mTASK gives La₄SbN₂ [Cmcm, no. 63] (remark: doubtful: a missing or small moment may come from starting with too little spin, or none) a density of states within about 0.4 eV of the Fermi level of 0.456 states/eV per atom.
HSE predicts that the Hf₂Ir (001) surface [I4/mmm, no. 139] (5.2 Å film) has a calculated band gap of 0.00 eV.
HSE gives the point defect As(N) in BeCN₂ [I4̄2d, no. 122] (1 in 24) a calculated widest gap near the Fermi level of 3.946 eV and a calculated gap between filled and empty levels of 3.946 eV.
HSE gives the neutral point defect V(Pd) in a sheet of palladium chloride (PdCl₂) (36-atom cell, Pd-rich) a defect formation energy of 3.25 eV.
GGA-PBEsol gives Ga₆NSb₂PAs₂ [Pm, no. 6] an energy of formation of -0.10 eV/atom.
BEEF-vdW gives PtNi₃ [R3̄m, no. 166] (remark: doubtful: it includes the strain energy of another functional's geometry) an energy of formation of 0.05 eV/atom.
r²SCAN predicts that Ca₂RuIrSn₄ [Pm, no. 6] has a volume of 22.3 Å³/atom.
HSEsol gives the YPtPdIn (110) surface [F4̄3m, no. 216] (9.5 Å film) a calculated band gap of 0.00 eV.
vdW-DF3-opt1 gives the point defect Ti(Ir) in D019 WIr₃ (1 in 18) (remark: doubtful: it includes the strain energy of another functional's geometry) a substitution energy of -0.55 eV.
r²SCAN predicts that the RuSeTe (010) surface [P2₁/c, no. 14] (12.3 Å film) has an electron affinity of 4.63 eV.
HSE predicts that the W₄Rh₅Zn (101) surface [P4/mmm, no. 123] (5.4 Å film) has a calculated band gap of 0.00 eV.
r²SCAN gives RuRhAl₂ [P4/mmm, no. 123] a volume of 13.2 Å³/atom.
HSE predicts that the In₃SbS₆ (010) surface [P2₁/m, no. 11] (7.7 Å film) has an ionization energy of 6.82 eV.
PET-OMat-S (machine-learned potential) predicts that the neutral point defect V(Co) in Co₄PtNi₄ [I4/mmm, no. 139] (27-atom cell, from the pure elements) has a defect formation energy of 1.71 eV.
HISS+SOC gives O substituting for N (site 2 of 2) in Ta2N [P-31m] (1 in 9) a density of states within about 0.4 eV of the Fermi level of 0.318 states/eV per atom.
GGA-PBEsol predicts that the (010) facet of iridium tetrafluoride (IrF₄) [Fdd2, no. 43] (11.9 Å film) has a surface energy of 0.61 J/m2.
SevenNet-l3i5 (machine-learned potential) gives TaW₂MoP₄ [P6̄m2, no. 187] a volume of 15.0 Å³/atom.
r2SCAN+SOC predicts that the (001) facet of scandium digermanide (ScGe₂) [Cmcm, no. 63] (9.4 Å film) (remark: doubtful: it includes the strain energy of another functional's geometry) has a surface energy of 1.19 J/m2.
GGA-PBEsol gives Mn substituting for Cu in CuO [P42/mmc] (1 in 16) (remark: doubtful: the cells may be in different spin or electronic states, so their differences needn't come from the stated change) a density of states within about 0.4 eV of the Fermi level of 0.572 states/eV per atom.
rev-vdW-DF2 gives the neutral point defect Cdᵢ in Cd₂Zn₄S₅Se [Cm, no. 8] (36-atom cell, from the pure elements) (remark: doubtful: it includes the strain energy of another functional's geometry) a defect formation energy of 3.01 eV.
r²SCAN gives the point defect Hf(Co) in Heusler TiCo₂Al [Fm3̄m, no. 225] (1 in 16) (remark: doubtful) a density of states within about 0.4 eV of the Fermi level of 0.367 states/eV per atom, a spin polarisation near the Fermi level of 63.85 %, a net spin moment of the cell of 9 μB and a largest spin moment on one atom of 1.158 μB.
r2SCAN+D3(BJ) gives Ba₄SnGeBi₄ [Cm, no. 8] (remark: doubtful: it includes the strain energy of another functional's geometry) an energy of mixing from Ba2GeBi2 and Ba2SnBi2 in the C2/m structure of 2.474 meV/atom.
LDA predicts that a two-dimensional (2D) nanosheet of Be₂H₃BO₅ [P1, no. 1] (1 layer) (remark: doubtful) has an ionization energy of 4.59 eV.
HSEsol gives a neutral Zn vacancy in Zr3PdZn2 [P4/mmm] (24-atom cell) a density of states within about 0.4 eV of the Fermi level of 0.664 states/eV per atom.
GGA-PBEsol gives the La₂PdO₂ (100) surface [I4/mmm, no. 139] (9.9 Å film) a surface energy of 0.88 J/m2.
r²SCAN predicts that the point defect Ca(Cu) (site 1 of 2) in kesterite-type CZTSe (1 in 10) has a lattice constant a of 5.769 Å, a lattice constant c of 11.49 Å, a mean distance from the doped site to its 4 nearest neighbours of 2.790 Å and a change in volume per atom of 3.424 %.
r²SCAN predicts that NbCrMo [Imma, no. 74] has a density of states within about 0.4 eV of the Fermi level of 1.046 states/eV per atom and an energy of mixing from NbCr2 and NbMo2 in the Fd-3m structure of 28.43 meV/atom.
r²SCAN predicts that the FrAgF₅ (100) surface [C2/m, no. 12] (8.9 Å film) has a work function of 8.66 eV.
r²SCAN predicts that the point defect Hf(Zr) in double perovskite MgLa₂ZrO₆ (1 in 4) (remark: doubtful) has a substitution energy of -0.30 eV.
r²SCAN predicts that BaCaRh₆Ge₄ [P6/mmm, no. 191] (remark: doubtful: the cell and its end members may not have kept one structure) has an energy of mixing from BaRh3Ge2 and CaRh3Ge2 in the P6/mmm structure of 13.96 meV/atom.
HSE gives Nb2Fe3Al [P63/mmc] an energy of formation of -0.08 eV/atom.
optPBE-vdW gives the Ti₄CuZn (110) surface [P4/mmm, no. 123] (8.2 Å film) a density of states within about 0.2 eV of the Fermi level of 1.582 states/eV per atom.